{"formula": "MnNi3Lu2Ge4", "sg": "P-4m2, #115", "xc": "DFT-LDA", "remark": "doubtful: it includes the strain energy of another functional's geometry", "formation energy [eV/atom]": -0.62}
{"formula": "Pt6PdFe5", "sg": "Immm, #71", "xc": "DFT (r2SCAN)", "formation energy [eV/atom]": -0.32}
{"formula": "SrLaRu2Ge2", "sg": "P4mm", "xc": "OFR2", "formation energy [eV/atom]": -0.59}
{"formula": "ZnCdMg2S4", "sg": "Cm, #8", "xc": "vdW-DF-cx", "formation energy [eV/atom]": -1.15}
{"formula": "Hf2TaS2Se4", "sg": "P3m1, #156", "xc": "rev-vdW-DF2", "formation energy [eV/atom]": -1.26}
{"formula": "Gd2Ru4Ge5", "sg": "Cmcm", "xc": "PBE+U", "formation energy [eV/atom]": -0.40}
{"formula": "MnTl2F4", "sg": "I4/mmm, #139", "xc": "DFT (r2SCAN)", "formation energy [eV/atom]": -2.36}
{"formula": "CuZr3N", "sg": "Cmcm, #63", "xc": "vdW-DF-C09", "remark": "doubtful: it includes the strain energy of another functional's geometry", "formation energy [eV/atom]": -1.06}